rutile manganous fluoride | r²SCAN+U, with HSE06's ε∞ | static permittivity 7